NdRhSi3 (I4mm), (100) surface, 4.2 Å film; SevenNet-l3i5 (machine-learned potential); surface energy 1.12 J/m2
(010) orthorhombic Ca2AuGa surface (No. 38), 8.2 Å thick; LDA (remark: doubtful: it includes the strain energy of another functional's geometry); surface energy 0.89 J/m2
(100) tetragonal YRh2GaSi surface (No. 129), 8.1 Å thick; LDA (remark: doubtful: it includes the strain energy of another functional's geometry); surface energy 1.80 J/m2
MgMnGe (P4/nmm), (100) surface, 7.7 Å film; MACE-MPA-0 (machine-learned potential); surface energy 1.08 J/m2
(100) tetragonal LaSc2Ga2 surface (No. 139), 8.8 Å thick; HSE06 (remark: doubtful: it includes the strain energy of another functional's geometry); surface energy 1.27 J/m2
(010) monoclinic ordered InAs0.25Sb0.75 surface (No. 12), 6.2 Å thick; r2SCAN; surface energy 0.55 J/m2
(100) rhombohedral Pd2Ni2Zn3 surface (No. 166), 10.0 Å thick; r2SCAN (remark: doubtful: it includes the strain energy of another functional's geometry); surface energy 1.93 J/m2
(11-20) hexagonal LaPdP surface (No. 194), 8.5 Å thick; r2SCAN; surface energy 1.29 J/m2
SrAs (Immm), (100) surface, 6.9 Å film; r2SCAN; surface energy 0.73 J/m2
(100) monoclinic Mg8In3 surface (No. 12), 9.6 Å thick; PBEsol; surface energy 0.80 J/m2
Mn4CuS8 (F-43m), (001) surface, 4.6 Å film; PBEsol (remark: not the ground state); surface energy 0.40 J/m2
(100) tetragonal BaPtIn3 surface (No. 129), 7.2 Å thick; HSE06 (remark: doubtful: it includes the strain energy of another functional's geometry); surface energy 0.72 J/m2